Calculated properties

compound  space group  functional  lattice constant a [Å]  lattice constant b [Å]  lattice constant c [Å]
Pd12Se15Cl  #6  DFT (r2SCAN)  7.477  7.425  10.58